{"formula": "ScCu2Sb2O4Se2", "sg": "I4/mmm", "xc": "r2SCAN+rVV10", "copper 3d occupation number per atom": 9.7, "band center ε_3d − EF of occupied Cu states [eV]": -2.71, "scandium 3d occupation number per atom": 1.1, "band center ε_3d − EF of occupied Sc states [eV]": -5.16, "antimony 5s occupation number per atom": 1.6, "band center ε_5s − EF of occupied Sb states [eV]": -7.89}
{"formula": "Ca-La-Y-Rh compound CaLa2YRh", "sg": "P4/mmm", "xc": "r2SCAN meta-GGA", "rhodium 4d occupation number per atom": 8.3, "band center ε_4d − EF of occupied Rh states [eV]": -3.20}
{"formula": "Ti2KH2F11", "sg": "P-1", "xc": "r2SCAN meta-GGA", "fluorine 2p occupation number per atom": 5.5, "band center ε_2p − E_VBM of occupied F states [eV]": -1.36}
{"formula": "AlSe (aluminum selenide)", "sg": "P6_3/mmc", "xc": "r2SCAN+rVV10", "aluminum 3p occupation number per atom": 1.8, "selenium 4p occupation number per atom": 4.5, "band center ε_4p − E_VBM of occupied Se states [eV]": -3.27}